| Crystal | Case | Method | Remark | Saddle-point distance R(H···O) of the bond formed in the reaction [Å] | Saddle-point distance R(Pd···O) of the bond formed in the reaction [Å] | TS bond length of the scissile O-H bond [Å] | Transition-state Pd-O bond length, shorter of the two bonds broken [Å] | Interatomic Pd-O distance at the TS for the longer of two bonds that break [Å] | Lower limit for the imaginary reaction-coordinate frequency of the activated complex [1/cm] |
|---|---|---|---|---|---|---|---|---|---|
| amorphous SiO<sub>2</sub> with a surface OH density of 4.1 nm⁻² | reaction O-H* + O-Pd(hfac)* → (O)2Pd* + Hhfac (later ligand exchange; following O-H* + Pd(hfac)2 → O-Pd(hfac)* + Hhfac; the grafted Pd is bonded to one O and one OH of the surface), 1.45 nm² supercell | r2SCAN+rVV10 | one patch of a glass that a learned potential made | 1.06 | 2.00 | 1.56 | 2.01 | 2.02 | 442 |